Q: What does r2SCAN+rVV10 give for Sn₂AgNa₃S₆ (C2/m)?
A: The formation energy is -0.87 eV per atom.